- TmPdAs in Pnma: DFT-r2SCAN (remark: 4f moments left out) net moment 0.0 μB/atom
- PbHf3Si4O16 in P-4m2: r²SCAN+rVV10 volume 11 Å³/atom
- KYNi4As4 in P4/mmm: DFT-r2SCAN energy of formation -0.6 eV/atom
- CeZrNi2 in Pmmn: DFT-r2SCAN density 7.92 g/cm³, energy above competing phases 82 meV/atom, cohesive energy 5.08 eV/atom, states at Fermi level 1.17 per eV per atom
- Na2SO4 in Cmcm: DFT-r2SCAN net moment 0.0 μB/atom
- Ag on Ag(100), at 330 K and 2 ML/s: VASP (PBE) terrace barrier 0.447 eV, descent barrier 0.585 eV, log10 of the islands per cm² 12.43, seed left bare at 1 ML 30.7 %, atoms swapped into the seed 0.0 %
- orthorhombic aluminum chloride oxide in Pmmn: r²SCAN+rVV10 net moment 0.0 μB/atom
- tetragonal BeF$_{4}$NaTl in I$\bar{4}$: DFT-r2SCAN electronic permittivity by r2SCAN 2.25
- orthorhombic LaNi$_{2}$Si$_{4}$Tb in Amm2: DFT-r2SCAN energy of formation -0.9 eV/atom
- Li2SnS3 in C2/c: the Bethe-Salpeter equation (on r²SCAN's bands) binding energy of the lowest singlet exciton by the Bethe-Salpeter equation 0.196 eV, separation of the lowest singlet from the first that isn't dark 194 meV, height of the lowest singlet exciton above the lowest triplet 49.9 meV
- Chevrel-type CdMo$_{6}$S$_{8}$: DFT-r2SCAN volume 18 Å³/atom
- PbSiTeO6 in P312: r²SCAN+rVV10 density-of-states mass of the electrons 0.52 mₑ, electron mass in the lightest direction 0.45 mₑ, electron mass in the heaviest direction 0.76 mₑ, electrons' distance to the next band at their edge 2.74 eV, density-of-states mass of the holes 1.16 mₑ, hole mass in the lightest direction 0.43 mₑ
- HfPdPb in P4mm: r²SCAN+rVV10 density 12.48 g/cm³, energy above competing phases 136 meV/atom, cohesive energy 5.13 eV/atom, states at Fermi level 0.66 per eV per atom
- orthorhombic GaLaSr in Cmcm: r²SCAN+rVV10 net moment 0.3 μB/atom
- hexagonal MgMoN$_{2}$ in P6$_{3}$/mmc, (0001) facet: DFT-r2SCAN (remark: may be polar) surface energy 3.8 J/m2
- Rh(111) covered with a layer of Pd$_{3}$Au: our DFT code (PBE) d-band centre -2.22 eV, lowest exchange energy with the second layer 0.59 eV, height of OH above the scaling line 0.10 eV, overpotential of oxygen reduction 0.713 V, overpotential of hydrogen evolution 0.17 V